DFT results

According to harmonic transition-state theory on rev-vdW-DF2, MoCl5* + H* → MoCl4* + HCl* over Mo(321) at an H precoverage of 10.8 per nm² (slab area 1.11 × 10⁻¹⁴ cm² per cell) (remark: this method missed its lab check on clean surfaces' barriers; the layer rearranges into a higher form than its reference, and a lower one may exist; it may split as it lands; only an estimate, as no saddle converged; may be too fast, as any rise to the separated fragments isn't counted) has a log10 of the forward reaction rate per site in s⁻¹ at unit coverages and 200 °C of -1.9, a log10 of the forward reaction rate per site in s⁻¹ at unit coverages and 300 °C of 1.2 and a log10 of the forward reaction rate per site in s⁻¹ at unit coverages and 400 °C of 3.3. At the harmonic transition-state theory on r2SCAN+rVV10//rev-vdW-DF2 level, the reaction Ru(CH2CHCHCH2)(PhEt)* → Ru(CH2CHCHCH)(PhEt)* + H* on Ru(0001) precovered with 7.5 NH per nm² (1.59 nm² cell, PhEt: ethylbenzene) (remark: the same calculation in rev-vdW-DF2 missed its lab check on clean surfaces' barriers; may be too fast, as any rise to the separated fragments isn't counted) shows a lg(k_fwd/s⁻¹) at 200 °C of 8.0, a lg(k_fwd/s⁻¹) at 300 °C of 9.0, a lg(k_fwd/s⁻¹) at 400 °C of 9.8 and a log10 of the reactive sticking coefficient at 300 °C, neglecting site blocking by the layer of 0.0.